α-quartz O2Si, Si interstitial (Si_i), net magnetization 0 μB (q = +4), 1 μB (q = +3), metastable geometry for q = +3 / HISS (remark: one charge is never the lowest (negative U); an unsure charge correction; from an extrapolated curve; such values missed their lab check) / relaxation energy in charge state +3, from the equilibrium geometry of charge state +4: 3.72 eV
InGaZnO4 [P2/m, no. 10], technetium-for-gallium substitution, ordered cation arrangement, net magnetization 3 μB (q = +1), 4 μB (q = 0) / r2SCAN meta-GGA (remark: one charge would lose its carrier to a band; such values missed their lab check) / relaxation energy in charge state +1, from the equilibrium geometry of charge state 0: 1.20 eV / dimensionless Huang–Rhys coupling constant S for the defect relaxing in charge state +1 from its charge 0 geometry: 31 / ħΩ (charge +1, +1/0 configuration coordinate): 35 meV / ħΩ (charge 0, +1/0 configuration coordinate): 29 meV / PL band width W(0 K) for hole capture by the 0 state: 0.48 eV
α-Al2O3 [R-3c], Br at the O position (Br_O), net magnetization 1 μB (q = +4), 2 μB (q = +3), metastable geometry for q = +3 / HSE06 hybrid DFT (remark: it has rearranged away from the named sites; one charge is never the lowest (negative U); the spin is unsure; an unsure charge correction; such values missed their lab check) / relaxation energy in charge state +4, from the equilibrium geometry of charge state +3: 2.11 eV / dimensionless Huang–Rhys coupling constant S for the defect relaxing in charge state +4 from its charge +3 geometry: 40 / ħΩ (charge +4, +4/+3 configuration coordinate): 47 meV / relaxation energy in charge state +3, from the equilibrium geometry of charge state +4: 2.28 eV / dimensionless Huang–Rhys coupling constant S for the defect relaxing in charge state +3 from its charge +4 geometry: 64 / ħΩ (charge +3, +4/+3 configuration coordinate): 31 meV
beta-N4Si3 [P63/m], Si-on-N antisite (Si_N), N site type: 3 × Si at mean 1.73 Å, spin polarization 1 μB at q = +2 and 0 μB at q = +1 / DD-r2SCAN (remark: such values missed their lab check) / relaxation energy in charge state +2, from the equilibrium geometry of charge state +1: 0.79 eV / dimensionless Huang–Rhys coupling constant S for the defect relaxing in charge state +2 from its charge +1 geometry: 12 / ħΩ (charge +2, +2/+1 configuration coordinate): 58 meV / relaxation energy in charge state +1, from the equilibrium geometry of charge state +2: 0.96 eV / dimensionless Huang–Rhys coupling constant S for the defect relaxing in charge state +1 from its charge +2 geometry: 12 / ħΩ (charge +1, +2/+1 configuration coordinate): 69 meV
monoclinic hafnia [P21/c, no. 14], technetium atom occupying a hafnium lattice site, net spin moment: 0 μB for charge -3, 1 μB for charge -4, metastable defect configuration for charge -3 / HSE06 hybrid DFT (remark: one charge is never the lowest (negative U); a lower electronic state was found; such values missed their lab check) / relaxation energy in charge state -3, from the equilibrium geometry of charge state -4: 1.01 eV / dimensionless Huang–Rhys coupling constant S for the defect relaxing in charge state -3 from its charge -4 geometry: 31 / ħΩ (charge -3, -3/-4 configuration coordinate): 26 meV / relaxation energy in charge state -4, from the equilibrium geometry of charge state -3: 1.06 eV / dimensionless Huang–Rhys coupling constant S for the defect relaxing in charge state -4 from its charge -3 geometry: 32 / ħΩ (charge -4, -3/-4 configuration coordinate): 27 meV
GaN, Mo interstitial (Mo_i), net magnetization 2 μB (q = +4), 3 μB (q = +3), metastable geometry for q = +4 / HSE06 hybrid DFT (remark: such values missed their lab check) / relaxation energy in charge state +4, from the equilibrium geometry of charge state +3: 0.74 eV / dimensionless Huang–Rhys coupling constant S for the defect relaxing in charge state +4 from its charge +3 geometry: 21 / ħΩ (charge +4, +4/+3 configuration coordinate): 30 meV / relaxation energy in charge state +3, from the equilibrium geometry of charge state +4: 0.88 eV / dimensionless Huang–Rhys coupling constant S for the defect relaxing in charge state +3 from its charge +4 geometry: 25 / ħΩ (charge +3, +4/+3 configuration coordinate): 31 meV
diamond cubic Si [Fd-3m], Mg on Si's site, net spin 1 μB at charge -1 and 0 μB at charge -2 / r2SCAN meta-GGA (remark: such values missed their lab check) / relaxation energy in charge state -1, from the equilibrium geometry of charge state -2: 0.05 eV / dimensionless Huang–Rhys coupling constant S for the defect relaxing in charge state -1 from its charge -2 geometry: 2.3 / ħΩ (charge -1, -1/-2 configuration coordinate): 24 meV / relaxation energy in charge state -2, from the equilibrium geometry of charge state -1: 0.13 eV / dimensionless Huang–Rhys coupling constant S for the defect relaxing in charge state -2 from its charge -1 geometry: 4.4 / ħΩ (charge -2, -1/-2 configuration coordinate): 29 meV
4H-CSi, Re at the Si position (Re_Si), Si(h) site, total magnetization 1 μ_B (q = 0) and 0 μ_B (q = -1) / DD-r2SCAN (remark: such values missed their lab check) / relaxation energy in charge state 0, from the equilibrium geometry of charge state -1: 0.24 eV / dimensionless Huang–Rhys coupling constant S for the defect relaxing in charge state 0 from its charge -1 geometry: 4.3 / ħΩ (charge 0, 0/-1 configuration coordinate): 43 meV / relaxation energy in charge state -1, from the equilibrium geometry of charge state 0: 0.23 eV / dimensionless Huang–Rhys coupling constant S for the defect relaxing in charge state -1 from its charge 0 geometry: 4.1 / ħΩ (charge -1, 0/-1 configuration coordinate): 42 meV